Computed values

Within r²SCAN, a freestanding sheet of ordered InSe0.5S0.5 (in-plane εxx = εyy = +1%) (remark: doubtful) is found to have an electron affinity (EA) of 4.5 eV.

A freestanding sheet of Cr2F3Cl3 was studied in GGA-PBEsol (remark: doubtful), where its electron affinity (EA) equals 4.7 eV.

A freestanding sheet of MoCl3 (in-plane εxx = εyy = +3.6%) was studied in GGA-PBE (remark: doubtful), where its electron affinity (EA) equals 5.0 eV.

A sheet of Ge2SSe (+1% biaxial strain in its plane) was studied in GGA-PBEsol, where its electron affinity (EA) equals 3.4 eV.

A sheet of As2S3 was studied in PBEsol+D3, where its electron affinity (EA) equals 3.8 eV.

Within rev-vdW-DF2, a sheet of GeSb2S4 (remark: doubtful) is found to have an electron affinity (EA) of 5.1 eV.

Within r²SCAN, a freestanding sheet of InSe (in-plane εxx = εyy = +1%) is found to have an electron affinity (EA) of 3.7 eV.

Within rSCAN, a sheet of MoSSe (+2% biaxial strain in its plane) is found to have an electron affinity (EA) of 4.6 eV.

A sheet of TiZr2S6 (-1.2% uniaxial strain in its plane, at right angles to a shortest lattice vector) was studied in HSE03, where its electron affinity (EA) equals 5.4 eV.

A freestanding sheet of ZrSSe (in-plane εxx = εyy = +3%) was studied in WC (remark: doubtful), where its electron affinity (EA) equals 5.0 eV.

Within GGA-PBE, a freestanding sheet of SnO is found to have an electron affinity (EA) of 2.2 eV.

Within rSCAN, a sheet of GeS (remark: doubtful: it relaxed to a cell whose proportions differ from the given one's by over 8%) is found to have an electron affinity (EA) of 3.4 eV.

A freestanding sheet of GeSe (uniaxially strained by +1.5% along a shortest lattice vector) was studied in HSE06@PBE, where its electron affinity (EA) equals 3.3 eV.

Within revPBE, a freestanding sheet of CrOCl is found to have an electron affinity (EA) of 4.6 eV.

A freestanding sheet of Sc2BiSbSe4Te2 (in-plane εxx = εyy = +1%) was studied in r²SCAN (remark: doubtful), where its electron affinity (EA) equals 3.2 eV.

A sheet of SnS2 (+1.5% biaxial strain in its plane) was studied in DFT-LDA, where its electron affinity (EA) equals 5.5 eV.

Within r²SCAN, a freestanding sheet of InGa5Te6 (in-plane εxx = εyy = +1.2%) is found to have an electron affinity (EA) of 3.6 eV.

Within TPSS, a freestanding sheet of MgCaCl4 is found to have an electron affinity (EA) of 2.5 eV.

A sheet of YCl3 was studied in GGA-PBE, where its electron affinity (EA) equals 3.3 eV.

Within r²SCAN, a freestanding sheet of MoSe2 (in-plane εxx = εyy = +0.75%) is found to have an electron affinity (EA) of 4.2 eV.

Within GGA-PBEsol, a sheet of V2MoO8 (+1% uniaxial strain along a shortest lattice vector) (remark: doubtful) is found to have an electron affinity (EA) of 7.2 eV.

Within HSE06@PBE, a freestanding sheet of SnGeSb4Se4Te4 (remark: doubtful: the step to a band edge, which was taken from another method's bands, may not hold here) is found to have an electron affinity (EA) of 4.5 eV.

A freestanding sheet of SnSe (in-plane εxx = εyy = +3%) was studied in HSE, where its electron affinity (EA) equals 3.4 eV.

Within GGA-PBEsol, a freestanding sheet of WS2 (in-plane uniaxial ε = +0.5%, ⊥ shortest lattice translation) is found to have an electron affinity (EA) of 3.8 eV.